Simulation summary

HSE06 + Boltzmann transport with a constant relaxation time gives C15 TaBe$_{2}$ (geometry optimized at the r²SCAN level) (remark: the same calculation in r2SCAN missed its lab check on Hall coefficients for a constant mean free path; the mean Hall coefficient's sign depends on the scattering that is assumed) an ordinary weak-field Hall coefficient at 295 K (negative if electron-like) of -0.001 ×10⁻¹⁰ m³/C. r²SCAN ΔSCF gives interstitial H in monoclinic ZrO2 [P21/c] (charge -1, atom: Zr with 1 H at 2.00 Å and 7 O at 2.07 to 2.36 Å, 2.0 Å from the defect) (remark: such values missed their lab check, which had only other elements) a core-level Zr 3d binding-energy shift (relative to the perfect crystal) of -0.52 eV, an initial-state part of the Zr 3d shift (relative to the perfect crystal) of -0.35 eV and a final-state (screening) part of the Zr 3d shift (relative to the perfect crystal) of -0.17 eV. ωB97M-V//ωB97X-D3(BJ) gives the gas-phase dissociation MoO2EtCl⁺ → MoO2Et⁺ + Cl (remark: not checked against measurements) a dissociation energy at 0 K of 2.56 eV. ωB97X-D3(BJ) predicts that the reactant complex of the gas-phase reaction Si(OCH3)3(CH2CH2CH3) + Si(OH)3(Si(OH)3) → Si(OCH3)2(Si(OH)3)(CH2CH2CH3) + Si(OH)3(OCH3) (singlet; second reactant: a molecular model of an oxygen vacancy, which is an Si-Si bond; surface modeled: silica) has an entropy at 298 K and 1 bar relative to the separated reactants of -201.4 J/(mol K) and a total Hirshfeld charge on the first reactant's atoms of 0.18 e.